Simulation summary

crystal	case	theory	remark	result
pristine copper (110) substrate	surface Cu atom (bonded to 11 Cu, and to Mo of the adsorbate; 1.1 Å below the adsorbate-free surface's top heavy atom) beside the adsorbed product of the step MoO2Cl2 → MoO2Cl* + Cl*, coverage 0.93 × 10¹⁴ cm⁻²	RPBE ΔSCF on r2SCAN+rVV10 geometries	its lab check passed, but had no case like this; not fully relaxed in its magnetic state; the product may have lower forms	Cu 2p3/2 binding energy (referenced to the Fermi level, calibrated to one measured line) 932.76 eV; Cu 2p3/2 relative binding energy (substrate line set to zero) -0.05 eV
Cu₂O(111) (clean surface)	surface Cu atom (bonded to O, and to N of the adsorbate; 0.3 Å below the adsorbate-free surface's top heavy atom) beside intact adsorbed SiMe2(NMe2)2, coverage 0.81 × 10¹⁴ cm⁻²	r2SCAN ΔSCF on r2SCAN+rVV10 geometries	its lab check passed, but had no case like this; another termination may be more stable; the surface is metastable, as it has a lower form; its calibration, in a metal, may not carry over; less sure for a transition metal in a compound	Cu 2p3/2 binding energy (referenced to the vacuum level of the adsorbate-free surface, calibrated to one measured line) 937.73 eV